DFT results

HSE run on NbMoPt₁₄ (P4/mmm), neutral Pt vacancy (site 4 of 5), 32 atoms/cell finished: density of electronic states g(E) within roughly 0.4 eV on either side of the Fermi level = 0.587 states/eV per atom
GGA-PBEsol run on IrGe₄ (P3₁21), As on the Ge site (site 2 of 3), substitution level 1/24 finished: density of electronic states g(E) within roughly 0.4 eV on either side of the Fermi level = 0.230 states/eV per atom
TASK run on HfTi₅AlC₃ (R3m), Nb on the Hf site, substitution level 1/4 finished: density of electronic states g(E) within roughly 0.4 eV on either side of the Fermi level = 0.426 states/eV per atom
GGA-PBEsol run on Fe₄Pt₃Ni₇ (P4/mmm) finished: density of electronic states g(E) within roughly 0.4 eV on either side of the Fermi level = 1.128 states/eV per atom, spin polarisation in the vicinity of the Fermi level = -42.01 %, VRH shear modulus G = 98.29 GPa, VRH-averaged elastic modulus E = 258.0 GPa, single-crystal elastic constant C11 = 412.8 GPa, single-crystal elastic constant C12 = 107.9 GPa
LDA run on La₆ZnBi₂ (P6̄2m), Al on the Zn site, 25% Al doping finished: density of electronic states g(E) within roughly 0.4 eV on either side of the Fermi level = 1.312 states/eV per atom
GGA-PBEsol run on Ni₈B₃C (P422) finished: density of electronic states g(E) within roughly 0.4 eV on either side of the Fermi level = 0.627 states/eV per atom, VRH shear modulus G = 93.61 GPa, VRH-averaged elastic modulus E = 252.8 GPa, highest Γ-point phonon frequency of the simulation cell = 561.5 cm-1, Poisson's ratio (Voigt–Reuss–Hill average) = 0.350, longitudinal sound speed in the polycrystalline material = 6.941 km s⁻¹
r²SCAN run on Au₂Zn₃Sn₂ (P6₃/mmc), neutral Au-on-Zn antisite defect (11-fold site), 42 atoms/cell finished: density of electronic states g(E) within roughly 0.4 eV on either side of the Fermi level = 0.307 states/eV per atom
HSEsol run on La₃Rh₂Ga₃ (P6̄2m) finished: density of electronic states g(E) within roughly 0.4 eV on either side of the Fermi level = 0.612 states/eV per atom